First-principles data

We ran DFT-r2SCAN on Al2BN3 (P63mc) (at 12 GPa) and found that its cell parameter a is 2.901 Å, its c lattice constant is 14.11 Å, its ρ is 3.449 g/cm³, its average nearest-neighbour interatomic distance is 1.695 Å, its minimum distance from N to its nearest neighbors is 1.503 Å and its longest center-to-vertex distance in the N coordination polyhedron is 1.863 Å.
We ran DFT-PBE on h-FeLuO3 (P6_3cm) and found that its cell parameter a is 6.048 Å, its c lattice constant is 11.39 Å, its ρ is 7.695 g/cm³, its average nearest-neighbour interatomic distance is 1.989 Å, its minimum distance from Lu to its nearest neighbors is 2.228 Å and its longest center-to-vertex distance in the Lu coordination polyhedron is 2.356 Å. Experimentally, FeLuO3 (P63cm) has a = 5.993, c = 11.634 Å (hexagonal). Experimentally, FeLuO3 (Pnma) has a density of 8.46 g/cm³ (single crystal, X-ray density, X-ray diffraction).
We ran DFT-PBEsol on cubic MgAgZnGe (magnesium silver zinc germanide) (F-43m) (at the lattice parameters of MgAgZnSn) and found that its electronic DOS in a window of about ±0.2 eV centered on the Fermi energy is 0.485 states/eV per atom and its average Fermi velocity is 9.616 10⁵ m/s.
We ran DFT-PBEsol on tetragonal Hf4N3 (hafnium nitride) (I4/mmm) and found that its ρ is 13.87 g/cm³, its average nearest-neighbour interatomic distance is 2.205 Å, its cell parameter a is 4.480 Å, its c lattice constant is 9.020 Å and its average distance from the Hf site to the atoms in its nearest-neighbour shell is 2.235 Å.